BaZn3GeN4 [Cm, #8]
functional: r2SCAN with the gap of HSE06, with independent particles
193 nm k value of the film: 1.29
Re(ñ) of the film at 193 nm: 2.59